Within ωB97M-V//ωB97X-D3(BJ), the gas-phase dissociation TiCpH3⁺ (rearranged) → TiCpH2⁺ (rearranged) + H (remark: not checked against measurements; unsure, as CCSD(T) disagrees) is found to have a dissociation energy at 0 K of 1.96 eV. an O vacancy with added H near the interface of amorphous SiO2 on amorphous InGaZnO4 (model 2) (6.6 Å into the amorphous InGaZnO4 from interface 1) was studied in hybrid DFT (HSE06) (remark: one site in one model; a nearby site is lower; a lower state of another sort isn't counted; a lower structure may be missing; the passivant doesn't stay bonded at the defect; binding against interstitial H probably comes from the glass's unlike sites, not an attraction; includes a wider rearrangement of the stack; its depth differs with its charge; not checked against measurements), where its binding energy (positive if bound) relative to interstitial H 5.0 Å into the amorphous InGaZnO4 (Fermi level at mid-gap of amorphous InGaZnO4) equals 1.90 eV. Within hybrid DFT (HSE06), a near-interface Si vacancy in SiO2/Si0.75Ge0.25(110) with the Si0.75Ge0.25 strained to match Si (4.5 Å into the Si0.75Ge0.25 from interface 2, at a site bonded to 1 Ge + 3 Si) (remark: one site in one model; a nearby site is lower; a lower state of another sort isn't counted; this method missed its lab check) is found to have a transition level above valence band of Si0.75Ge0.25 (-1/-2) of 0.78 eV, a transition level below conduction band of Si0.75Ge0.25 (-1/-2) of 0.11 eV, a transition level above valence band of amorphous SiO2 (-1/-2) of 4.64 eV and a transition level below conduction band of amorphous SiO2 (-1/-2) of 2.83 eV. Within HSE06-D3(BJ)//r2SCAN+rVV10, the reaction Mo(MeCp)(CO)2(NO) → Mo(MeCp)(CO)(NO)* + CO (Mo(MeCp)(CO)2(NO) = dicarbonyl(methylcyclopentadienyl)(nitrosyl)molybdenum) on β-Si3N4(0001) with 6.0 × 10¹⁴ cm⁻² OH and 6.0 × 10¹⁴ cm⁻² NH (1.50 nm² cell) (remark: not checked against measurements; the slab has a lower form) is found to have a reaction energy (from the separated reactants to the adsorbed products) of 0.49 eV, a reaction energy (from the separated reactants to the separated products) of 0.58 eV and a desorption energy of the gaseous product of 0.09 eV. Within LAK on r2SCAN geometries, a Zn atom (bonded to 4 O at 1.92 to 2.06 Å) in amorphous In-Ga-Zn-O (In:Ga:Zn = 5:1:6) (defect-free, quenched sample 3) (remark: such values missed their lab check; a learned potential made the glass) is found to have a quadrupole coupling C_Q of ⁶⁷Zn of 24.2 MHz. Within optB88-vdW//rev-vdW-DF2, acac_ad + H2O_ad → Hacac_ad + OH_ad on the (211) surface of Rh (Hacac: acetylacetone (enol), acac: acetylacetonate) (remark: not checked against measurements) is found to have a reaction energy (each species adsorbed separately) of -0.21 eV. the reaction ring-C6* → chain-C6* on Si-terminated IrSi(011) (axes b < a < c) (chain-C6: a chain of bare carbon atoms, ring-C6: a ring of bare carbon atoms) was studied in optB88-vdW//rev-vdW-DF2 (remark: the same calculation in rev-vdW-DF2 missed its lab check), where its activation barrier from the adsorbed reactant equals 0.82 eV. CH3Cl on Ni-terminated δ-Ni2Si(100), indexed with b < a < c was studied in RPBE//rev-vdW-DF2 (remark: the same calculation in rev-vdW-DF2 missed its lab check), where its adsorption energy (negative if bound) equals -0.24 eV and its formation energy (against CH4(g), HCl(g) and H2(g)) equals 0.70 eV.